Calculated properties

[PET-OMat-S (machine-learned potential)] face-centered cubic Ni, substitutional Pb dopant (Pb_Ni), 1 in 27: substitutional energy = 1.6 eV
[DFT-PBEsol] CaCl6Na2Pb (space group R3, #146), Cl-site Se (Se_Cl) (site 2 of 2), 1 in 18: substitutional energy = 3.1 eV
[PET-OMat-S (machine-learned potential)] Y2CoNi3As4 (space group C222), Sb substituting for As (site 3 of 3), 1 in 12: substitutional energy = 0.6 eV
[DFT-PBEsol] In3Ga3P4As2 (space group P1), Sn substituting for As (site 1 of 2), 1 in 6: substitutional energy = 1.7 eV
[AM05] scheelite-type GeO4Zr, Zr-site Ni (Ni_Zr), 1 in 4 (remark: doubtful: it includes the strain energy of another functional's geometry): substitutional energy = 11.4 eV
[SevenNet-l3i5 (machine-learned potential)] AsSbU (space group P4/nmm, #129), As-site Si (Si_As), 1 in 8: substitutional energy = 1.4 eV
[PET-OMat-S (machine-learned potential)] NbRh (space group P4/mmm, #123), Nb-site Na (Na_Nb), 1 in 16: substitutional energy = 2.0 eV
[DFT (r2SCAN)] LaNNi (space group P4_2/mmc, #131), N-site O (O_N), 1 in 8: substitutional energy = -2.2 eV